amorphous phase of In-Ga-Zn-O with 3:1:1 cation stoichiometry, O atom (bonded to 3 In; 3.16 Å from the defect) at an O vacancy holding one H (charge +1; as H on metal; the missing O was bonded to 2 In and 1 Ga; nearest metals Ga at 1.6 Å, In at 2.2 Å, In at 2.6 Å, In at 3.2 Å and In at 3.6 Å)
functional: LAK on r2SCAN geometries
remark: such values missed their lab check; a learned potential made the glass
¹⁷O QCC (C_Q): 3.77 MHz

Al(N(CH3)2)Cl2* → AlCl2* + N(CH3)2* on RhAl(110) (mixed Al/Rh termination)
functional: harmonic transition-state theory on optB88-vdW//rev-vdW-DF2
remark: the same calculation in rev-vdW-DF2 missed its lab check on barriers
lg(k_fwd/s⁻¹) at 200 °C: 5.1
lg(k_fwd/s⁻¹) at 300 °C: 6.4
lg(k_fwd/s⁻¹) at 400 °C: 7.4
log10(k_rev/s⁻¹) at 300 °C, per site at unit coverages: 9.8
log10 of the reactive uptake coefficient per gas-surface collision at T = 300 °C: 0.0

polar orthorhombic (Pca21) HfO2 with Gd on 12.5% of the cation sites and compensating vacancies on 3.12% of the O sites, stress-free, Hf28Gd4O62 SQS supercell, one configuration
functional: PBEsol
mean strain-clamped static permittivity, electronic plus ionic: 23.7
low-frequency dielectric constant along [100], the long axis, at constant strain: 20.6
εb at fixed strain (static): 24.1
ε33^S (static, polar axis c): 26.3

Si (Fd-3m) with N on 0.781% of the Si sites (3.9×10²⁰ cm⁻³), periodic array of neutral dopants, at the undoped r2SCAN lattice, site symmetry 3m, no spin-orbit coupling
functional: LAK on r2SCAN geometries
remark: not checked against measurements; another form is close in energy, and other methods may prefer it; other states lie between the host-like edges
theoretical change in Eg with doping (host-like valence edge to host-like conduction edge): -0.037 eV

hydroxyl-covered monoclinic HfO2(-111) with OH densities of 2.3 nm⁻² (terminal) and 2.3 nm⁻² (bridging), adsorbed product of the step O-HfI3* + H2O → O-HfI2(OH)* + HI (earlier: HfI4 binds at O-H and loses I as HI), surface coverage 0.76 nm⁻²
functional: r2SCAN on r2SCAN+rVV10 geometries
remark: the product may have lower forms
ΔE_vac (adsorbate-covered minus adsorbate-free surface): 0.70 eV

bare copper(111), reaction Mo(MeCp)(CO)2(NO) → Mo(MeCp)(CO)(NO)* + CO* (Mo(MeCp)(CO)2(NO) = dicarbonyl(methylcyclopentadienyl)(nitrosyl)molybdenum), 0.88 nm² periodic slab model
functional: optB88-vdW//r2SCAN+rVV10
remark: r2SCAN+rVV10 missed its lab check on barriers; a lower path may exist; the saddle may be that of another motion
barrier height measured from the adsorbed state: 0.35 eV
ΔETS (vs. separated reactants): -0.45 eV

Si dangling bond (backed by one Ge, one O and one Si) with B in place of the Si near the interface of HfO2/SiO2 on Si0.75Ge0.25(001) strained to Si, 0.6 Å into Si0.75Ge0.25 from interface 1 (top (001) face of Si0.75Ge0.25, in contact with SiO2)
functional: HSE06
remark: one site in one model
net magnetic moment (spin only) in charge state 0: 0.00 μ_B
shortest bond distance from the B atom, to a neighbouring O, charge state 0: 1.354 Å
intrinsic atomic orbital (IAO) partial charge of B in charge state 0: 0.05 e

amorphous In-Ga-Zn oxide (In:Ga:Zn = 2:1:2), In atom (bonded to 5 O; to 4 O without the defect; 3.98 Å from the defect) at an O vacancy (charge +2; the missing O was bonded to 1 Ga and 3 Zn; nearest metals Ga at 1.8 Å, Zn at 2.0 Å, Zn at 2.2 Å, Zn at 2.7 Å and In at 3.6 Å)
functional: LAK on r2SCAN geometries
remark: such values missed their lab check, which had only other elements; a learned potential made the glass
¹¹⁵In quadrupolar coupling constant C_Q: -265 MHz

α-quartz SiO2 (#154), tin–oxygen defect pair (Sn(Si)–O(i)), charge -2, atom: O with 2 Si at 1.81 to 1.90 Å, 1 Sn at 2.04 Å and 1 O at 2.25 Å, part of the defect
functional: PBEsol ΔSCF on r2SCAN geometries
remark: such values missed their lab check
change in oxygen 1s binding energy from its perfect-crystal value: -3.68 eV

gas-phase reaction TiCl4 + NH3 → TiCl3(NH2) + HCl
functional: CCSD(T)//PBE0-D3(BJ)
remark: not checked against measurements
enthalpy of reaction at 298 K: 57.1 kJ/mol

Co at the Σ7 (21-30)[0001] STGB in hcp Ru, replacing Ru, 1.64 solute atoms per nm²
functional: PBEsol + Landauer transport
remark: the same calculation in r2SCAN missed its lab check on pure metals' clean boundaries; what a magnetic solute adds depends strongly on the functional; the functionals differ on the solute's moment; may not be converged
spin-up channel area-specific resistance: 1.13 fΩ m²
spin-down RA product: 1.16 fΩ m²

gaseous BaI, name: barium monoiodide
functional: B2GP-PLYP-D3(BJ)//ωB97X-D3(BJ)
remark: not checked against measurements; probably a little low, as the bonds to iodine come out too short
E(neutral) − E(anion) at the anion's equilibrium geometry: 0.99 eV

Si2N2O (#36), vacancy–hydrogen defect pair (V(O)–H(i)), charge +1, Cs symmetry, atom: the defect's H, with 2 Si as neighbours
functional: r2SCAN
remark: the H fills the vacancy
Einstein frequency along the stiffest axis (all other atoms fixed): 1504 cm^-1
ν̃_E (intermediate-stiffness axis, all other atoms fixed): 891 cm^-1
Einstein wavenumber along the softest principal axis (all other atoms fixed): 850 cm^-1

bare RuAl (110) substrate, O atom (in C4H10AlO; bonded to C and Al, and to Al of the surface) of reacted AlMe2(OiPr) (split into C4H10AlO (on Al and Ru) and CH3 (on Ru)), surface coverage 1.00 nm⁻²
functional: r2SCAN ΔSCF on r2SCAN+rVV10 geometries
remark: its lab check passed, but had no case like this; other products may be lower
Fermi-referenced O 1s XPS binding energy calibrated to a single measured peak: 531.50 eV

a Si dangling bond (backed by three N) near the interface of Si3N4 on the polar faces of Al0.25Ga0.75N, 5.1 Å into the amorphous Si3N4 from interface 2, the N face, (000-1), of Al0.25Ga0.75N against Si3N4, total charge 0, reaction: Si• + HF → Si-F + H
functional: RPBE
remark: one path at one site in one model; the start was held apart, and is no minimum; a higher saddle may be missing; more than one step, with one saddle converged; the path dips below its start; not checked against measurements
forward activation energy: 0.27 eV

amorphous phase of In-Ga-Zn-O with 4:2:3 cation stoichiometry, In atom (bonded to 4 O; 2.86 Å from the defect) at an O vacancy holding one H (charge -1; as H on metal; the missing O was bonded to 1 In, 1 Ga and 1 Zn; nearest metals Zn at 1.8 Å, In at 1.8 Å, In at 2.8 Å, In at 2.9 Å and Ga at 3.1 Å)
functional: HSE06 on r2SCAN geometries
remark: such values missed their lab check, which had only other elements; a learned potential made the glass; metals trap two of the electrons, and in HSE06 such forms are almost never as stable as charge +1
¹¹⁵In quadrupolar coupling constant C_Q: 321 MHz

Li + Br system (two neutral atoms in free space), lowest electronic state found, relative to the separated-atom limit
functional: scalar-relativistic CCSD(T)
remark: not checked against measurements
energy relative to the separated atoms at R = 1.6 Å: -1.539 eV
energy relative to the separated atoms at R = 1.8 Å: -3.432 eV

gas-phase ionizing electron–AlCl2(NC4H8) collision yielding AlCl2 + NC4H8⁺ + 2e (fragment ion rearranged), ligand: pyrrolidino
functional: B2GP-PLYP-D3(BJ)//ωB97X-D3(BJ)
remark: not checked against measurements
Eth (thermochemical, 0 K): 9.16 eV

Si-I, rhenium on a lattice site (Re(Si)), lowest formation energy configuration for each q
functional: DD-r2SCAN
charge-state +1 relaxation volume, Fermi level pinned to the valence band edge: 3.4 Å^3
trace of the relaxation volume tensor for q = +1, EF at the CBM: 0.7 Å^3
dE_f/dε_∥ ((001) biaxial strain, tension positive, charge state +1, EF = E_VBM): -27 meV/%
strain sensitivity of the charged-state formation energy at the VBM, q = +1, uniaxial tensile stress along [110], signed per unit tensile strain: -12 meV/%

amorphous Ga2O3, O atom (of those within 4 Å) whose 1s level changes most at an O vacancy holding two H (charge 0)
functional: HSE06 ΔSCF on r2SCAN geometries
remark: not checked against measurements; a learned potential made the glass
O 1s BE shift vs. the defect-free film's O mean (average of 4 sites): 0.14 eV
O 1s binding energy minus its mean over O atoms in the defect-free film, lowest of 4 sites: -0.60 eV
highest O 1s core-level shift among 4 sites, relative to the mean O 1s binding energy of the defect-free film: 0.97 eV
site-to-site variation (1σ) in the O 1s core-level shift across 4 sites: 0.66 eV

DMATMS/Al(111) adsorption system with a bare substrate surface, molecular adsorption, coverage 0.91 nm⁻²
functional: r2SCAN+rVV10
change in work function on adsorption (ΔΦ): -1.29 eV

gas-phase dissociative electron attachment e⁻ + RuCp(allyl) → RuCp⁻ + allyl
functional: r2SCAN-D4//ωB97X-D3(BJ)
remark: not checked against measurements; a ground state's spin is unsure
Eth (thermochemical, 0 K): 3.16 eV

surface reaction CH3NCCH2* → CH2CNCH2* + H* on the Si-terminated IrSi(011) surface (axes b < a < c)
functional: RPBE//rev-vdW-DF2
remark: not checked against measurements
reaction energy relative to isolated adsorbed species, without coadsorbate interactions: 0.90 eV

bare C54-TiSi2(001), C atom (in C2H5; bonded to 3 H and C, and to Ti of the surface) of reacted GaEt3 (split into C4H10Ga (on Si and Ti) and C2H5 (on Si and Ti)), coverage 0.64 per nm²
functional: r2SCAN+rVV10
remark: the thin slab distorts; the surface is metastable, as it has a lower form; other products may be lower
shortest C–H bond length: 1.09 Å
longest C-H bond distance: 1.11 Å
r(C-C): 1.53 Å
C(adsorbate)-Ti(surface) bond distance: 2.68 Å
z coordinate relative to the highest non-hydrogen atom of the slab without adsorbate: 2.5 Å